Computed values

## ordered Mg$_{0.25}$Cd$_{0.75}$S$_{0.5}$Se$_{0.5}$ (Amm2, #38)
DFT-r2SCAN results
theoretical smallest direct gap: 1.704 eV

## InGaSe2, sheet
PBEsol+D3 results
electron effective mass: 0.16 electron masses

## CuPt-ordered Al$_{0.5}$Ga$_{0.5}$As (R3m, #160)
DFT (LDA) results
remark: doubtful: it includes the strain energy of another functional's geometry
energy relative to the P-4m2 order: -1.203 meV/atom

## Mo$_{3}$Ni intermetallic (Pm$\bar{3}$m, #221), in the unit cell of Fe$_{3}$Ni
SCAN results
magnetic moment: 0.0 μB per atom

## Ca2TiSnO6 (P4/mmm), at 9 GPa
DFT-PBE results
theoretical smallest direct gap: 2.535 eV

## MoSi2-type Au2Al (I4/mmm)
EAM (force field) results
volume: 17 Å³ per atom

## manganese sulfide MnS (P6$_{3}$/mmc, #194)
DFT (LDA) results
remark: not the ground state
density: 6.034 g/cm³
mean distance to the nearest neighbour: 2.292 Å
lattice constant a: 3.143 Å
lattice constant c: 5.597 Å
mean distance from the S site to its 6 nearest neighbours: 2.292 Å
observed: MnS (cubic): density = 3.99 g/cm³ (298 K)

## cesium chromium phosphide CsCr$_{2}$P$_{2}$ (I4/mmm, #139)
DFT-r2SCAN results
remark: without LO-TO splitting
highest zone-center phonon: 374 cm⁻¹

## magnesium cadmium tungsten telluride Mg$_{2}$CdWTe$_{6}$ (Fm$\bar{3}$m, #225)
DFT-PBE results
remark: doubtful: it includes the strain energy of another functional's geometry
energy relative to the Imm2 structure: 482.5 meV/atom

## TaRu$_{3}$ intermetallic (P6$_{3}$/mmc, #194)
PET-OMat-S (machine-learned potential) results
formation energy: -0.2 eV per atom

## PbCdS$_{2}$O$_{6}$ (Pm, #6), +2% [001] uniaxial strain
DFT-PBEsol results
volume: 14 Å³ per atom

## TiSiC2 (P3m1), +3% uniaxial strain along [1-100]
DFT-r2SCAN results
lattice constant a: 3.257 Å
lattice constant c: 10.54 Å
density: 3.491 g/cm³
mean distance to the nearest neighbour: 1.941 Å
shortest distance from Si to its first shell of neighbours: 1.888 Å
longest distance from Si to its first shell of neighbours: 1.980 Å